Simulation summary

With r2SCAN+rVV10, we obtain for a (111)-oriented surface of BaSn2O3 (barium tin oxide) (#15) an electron affinity χ from a semilocal functional of 2.55 eV and a semilocal IP of 3.83 eV.
With r2SCAN, we obtain for LiBi intermetallic (#123) a shear modulus of 11 GPa and a Young's modulus of elasticity of 31 GPa.
With r2SCAN, we obtain for a (10-10)-oriented surface of CaAg2Al3 intermetallic (#191) a surface energy per unit area of 1.00 J m⁻².
With r2SCAN, we obtain for trigonal strontium digermanide a net magnetization of 0.00 μ_B/atom.
With RPBE, we obtain for YAg2Zn3 (P6/mmm) (remark: +2.77 eV and +2.06 eV on other faces) a ΔE_C (RPBE) of 2.28 eV.
With r2SCAN, we obtain for Sr2Pd5As3 (Ibam) a formation energy of -0.78 eV/atom.
Calculations on LaHBr2 (#194) with rev-vdW-DF2 yield a formation energy of -1.65 eV/atom.
With r2SCAN, we obtain for Li18AgTa17O36 (Amm2) a maximum local moment m_max of 0.14 μB.
With r2SCAN, we obtain for Mo2Pd3 intermetallic (#12) a volume of 15.0 Å3/atom.
Calculations on Pb2ZrTiO6 (P4mm) with the study of doping limits (r2SCAN, against HSE06's band edges) yield a depth of the n-type pinning level below the bottom of the conduction band of 0.92 eV and a lowest Fermi level attainable by p-type doping, referenced to the VBM of 0.95 eV.
With r2SCAN, we obtain for Ti5Sn intermetallic (#65) a shear modulus of 59 GPa and a Young's modulus of elasticity of 151 GPa.
With r2SCAN+rVV10, we obtain for full-Heusler Li2TlBi a shear modulus of 23 GPa and a Young's modulus of elasticity of 57 GPa.
With r2SCAN, we obtain for C14 Laves phase YRe2(0001) a workfunction of 2.62 eV.
Calculations on a (150)-oriented surface of Zr2Zn2Al intermetallic (#65) with r2SCAN yield a surface energy per unit area of 1.80 J m⁻².
Calculations on a (21-30)-oriented surface of Zr3Ti2Ga3 intermetallic (#193) with r2SCAN+rVV10 yield a surface energy per unit area of 2.23 J m⁻².
With r2SCAN, we obtain for a (11-1)-oriented surface of Ba3Nd4O9 (barium neodymium oxide) (#9) a surface energy per unit area of 0.85 J m⁻².
With r2SCAN, we obtain for Ag at an interstitial site (Ag_i) in Ti3SnO8 (titanium tin oxide) (#10) a binding energy of an extra silver atom to the host lattice of -3.98 eV, a relaxation volume of one Ag interstitial of 25.2 Å3 and a net spin moment change of the simulation cell after inserting one silver atom of 1 μB.
Calculations on rhombohedral bismuth(0001) (#166) with r2SCAN+D4 yield a surface energy per unit area of 0.27 J m⁻². In experiments on Bi (phase not stated), the mean surface energy is 0.55 J/m² (523 K).
With r2SCAN+rVV10, quasi-harmonic to first order, we obtain for C15 lanthanum dialuminide a r2SCAN-calculated average linear thermal expansivity at T = 300 K of 11.2 ppm/°C, a mean linear CTE (300–1000 K, r2SCAN) of 12.0 ppm/°C, an average Grüneisen parameter at 300 K (r2SCAN) of 1.34 and a r2SCAN thermal pressure coefficient at 300 K of 2.36 MPa/K.
Calculations on 1T-hafnium disulphide (#164) with a calculation of effective masses (r2SCAN on HSE06+D3's structure, without spin-orbit coupling) yield an absolute VBM offset between spin channels of 0.00 eV.
With r2SCAN, we obtain for a (112)-oriented surface of WNiSi (tungsten nickel silicide) (#62) (non-spin-polarized) a surface energy per unit area of 2.21 J m⁻².
Calculations on CdZn7Ti8N16 (P1) with r2SCANh yield a calculated electronic band gap Eg with SOC included of 3.37 eV, a calculated density of 5.03 g/cm³ and an energy relative to competing phases of 21 meV atom⁻¹.
With r2SCAN, we obtain for Ca2VWO6 (calcium vanadium tungsten oxide) (#14) a volume of 11.5 Å3/atom.
Calculations on Mo3Mn3B8 (molybdenum manganese boride) (#25) (elements: metals) with r2SCAN yield a minimum anti-site pair energy of -0.55 eV.